When BaCaSnBiO6 in F-43m (at 3 GPa) is calculated with DFT-HSE06, the density of states within about 0.2 eV of the Fermi level is 0.093 states/eV per atom.

When Zr3Rh2Ga4 in P-6 is calculated with DFT-PBEsol, the density of states within about 0.2 eV of the Fermi level is 0.372 states/eV per atom.

When LiCa2RuO6 in I4/m is calculated with WC, the density of states within about 0.2 eV of the Fermi level is 0.453 states/eV per atom, the spin polarisation near the Fermi level is 39.83 % and the largest spin moment on one atom is 0.418 μB.

We ran DFT-PBEsol on SrHg2Ga2 in P4/nmm (remark: doubtful) and found that its density of states within about 0.2 eV of the Fermi level is 0.342 states/eV per atom.